Computed values

Crystal & Case & Theory & Remark & Result \\
\hline
H abstraction from Ir(acac)3* by the Ir(100) surface to form Ir(CH3C(O)CHC(CH2)O)(acac)2* and H* & acac: acetylacetonate & harmonic transition-state theory on RPBE//rev-vdW-DF2 & - & log10 of the backward rate constant in s⁻¹ (300 °C, per site at unit coverages) 5.8; log10 of the reaction probability per collision from the gas (300 °C) -18.5 \\
the reaction HCHO* → HCO* + H* on Ru(0001) precovered with 11.8 O per nm² & 1.02 nm² cell & harmonic transition-state theory on RPBE//rev-vdW-DF2 & the barrier may be too high, as the path starts above the reactants' lowest state & log10 of the backward rate constant in s⁻¹ (300 °C, per site at unit coverages) 7.6 \\